{"compound": "triclinic ordered PtS₀.₄Se₁.₆", "space_group": "P1, No. 1", "system": "neutral sulfur monovacancy (site 1 of 2), periodic cell with 30 atoms", "method": "rVV10", "density of states within about 0.4 eV of the Fermi energy [states/eV per atom]": 0.289}